Simulation summary

Formula; Case; Method; Remark; Result
Hf(NH2)Cp2Cl2 adsorbed on Hf/N-terminated HfN(100); -; RPBE//rev-vdW-DF2; "the same calculation in rev-vdW-DF2 missed its lab check; an adsorbate's ring lies on the surface, and has nearly left its metal"; reaction energy of formation from solid hafnium and the gases CH4, HCl, NH3 and H2 7.37 eV
NH2 adsorbed on Ir(211) precovered with 1.6 (MeCp) per nm²; 1.82 nm² cell; RPBE//rev-vdW-DF2; the same calculation in rev-vdW-DF2 missed its lab check on clean surfaces; formation energy with NH3(g) and H2(g) as reference states -0.62 eV
SiH3 adsorbed on Rh(111) precovered with 1.3 hfac per nm²; 1.57 nm² cell, hfac: hexafluoroacetylacetonate; optB88-vdW//rev-vdW-DF2; the same calculation in rev-vdW-DF2 missed its lab check on clean surfaces; formation energy with SiH4(g) and H2(g) as reference states -2.21 eV
SiHCl2 adsorbed on Ni-terminated δ-Ni2Si(100) (axes b < a < c) precovered with 5.7 Cl per nm²; 1.05 nm² cell; optB88-vdW//rev-vdW-DF2; "the same calculation in rev-vdW-DF2 missed its lab check on clean surfaces; the layer rearranges into a higher form than its reference, and a lower one may exist"; "energy of formation from HCl(g), SiH4(g) and H2(g) -2.79 eV; change in E_ads with respect to the pristine surface (positive = less strongly bound) 0.45 eV"